Calculated properties

Pt₂NiAg₂Cu₇ in Pmmm (at 16 GPa) was studied in PBEsol, where its longest Ag–neighbour distance in the first coordination sphere equals 2.676 angstrom and its volumetric strain equals -7.115 %. Within PBEsol, Ag₃Cu₃Sn₂ in Amm2 (+1.6% biaxial strain in the (001) plane) is found to have a longest Ag–neighbour distance in the first coordination sphere of 3.004 angstrom and a relative change in the (001) interplanar spacing of -2.175 %. Au5Ag in P2/m (-1.2% biaxial strain in the (001) plane) was studied in PBE, where its longest Ag–neighbour distance in the first coordination sphere equals 2.955 angstrom and its relative change in the (001) interplanar spacing equals 1.619 %. Within PBEsol, AgIn2Sn2 in Fmm2 (at 4 GPa) is found to have a longest Ag–neighbour distance in the first coordination sphere of 3.494 angstrom and a volumetric strain of -5.913 %. Within PBE, Zr2CoAg in Amm2 is found to have a longest Ag–neighbour distance in the first coordination sphere of 3.326 angstrom. Within PBE, Ag2Tl2AsCl in Pmn21 (-2% uniaxial strain along [001]) is found to have a longest Ag–neighbour distance in the first coordination sphere of 2.710 angstrom and a strain averaged over the two transverse directions of 0.906 %. Ag in C2/m (-2.4% biaxial strain in the (001) plane) was studied in PBE, where its longest Ag–neighbour distance in the first coordination sphere equals 2.954 angstrom and its relative change in the (001) interplanar spacing equals 3.276 %. Within PBEsol, MoAg in Cmmm (+1.6% biaxial strain in the (001) plane) is found to have a longest Ag–neighbour distance in the first coordination sphere of 2.919 angstrom and a relative change in the (001) interplanar spacing of -1.655 %. Ag₂CuSn in Pm (+1.6% uniaxial strain along [010]) was studied in PBE, where its longest Ag–neighbour distance in the first coordination sphere equals 3.237 angstrom and its strain averaged over the two transverse directions equals -0.634 %. Within PBEsol, Ag5NiSn2 in Pmmn (+0.8% biaxial strain in the (100) plane) is found to have a longest Ag–neighbour distance in the first coordination sphere of 3.125 angstrom and a relative change in the (100) interplanar spacing of -0.882 %. Within PBEsol, AuAgHg₂ in Pmm2 is found to have a longest Ag–neighbour distance in the first coordination sphere of 3.058 angstrom. Within PBEsol, NiAg2Al5 in Pmm2 (-1.2% biaxial strain in the (001) plane) is found to have a longest Ag–neighbour distance in the first coordination sphere of 2.952 angstrom and a relative change in the (001) interplanar spacing of 1.665 %.